Calculations on a vacant O site with 2 N occupying 2 adjacent O sites, near the amorphous HfO2/amorphous In2O3 interface (5.4 Å into the amorphous HfO2 from interface 1) with r2SCAN meta-GGA (remark: one site in one model; one charge is only metastable; a nearby site is lower; a lower state of another sort isn't counted; the defect moves or rebonds away from this site; includes a wider rearrangement of the stack; an unsure charge correction; the same calculation in HSE06 missed its lab check) yield a transition level above valence band of amorphous In2O3 (+4/+3) of 3.03 eV.